First-principles data

an isolated slab with 4 metal-atom layers built from bulk P21/c HfO$_{2}$ in the (111) orientation (uncovered surfaces) was studied in r2SCAN on r2SCAN+rVV10 geometries (remark: not checked against measurements), where its surface energy (mean of both faces) equals 1.5 J/m², its energy relative to the bulk monoclinic (P21/c) phase equals 564.9 meV per cation and its magnitude of the difference between its faces' vacuum levels equals 0.00 eV.
Within r2SCAN on r2SCAN+rVV10 geometries, a free-standing (110) film of 8 cation layers cut from monoclinic (P21/c) ZrO2 (with 1 HCl taken up on each face per 39 Å² cell) (remark: not checked against measurements) is found to have a surface energy (mean of both faces, relative to the crystal and free HCl at 0 K) of 0.6 J/m², an energy relative to the bulk monoclinic (P21/c) phase and free HCl at 0 K of 166.3 meV per cation and an energy change from the bare film (per HCl taken up, negative if favorable) of -2.258 eV.
an isolated slab with 5 metal-atom layers built from bulk P21/c Hf$_{0.5}$Zr$_{0.5}$O$_{2}$ in the ($\bar{1}$11) orientation (cations ordered in alternating Hf and Zr planes, 1 NH$_{3}$ per surface, in-plane cell area 44 Å²) was studied in one-shot HSE06 on r2SCAN+rVV10 orbitals and geometries (remark: not checked against measurements), where its surface energy (mean of both faces, relative to the crystal and free NH3 at 0 K) equals 0.7 J/m², its energy relative to the bulk monoclinic (P21/c) phase and free NH3 at 0 K equals 197.1 meV per cation and its energy change from the bare film (per NH3 taken up, negative if favorable) equals -0.999 eV.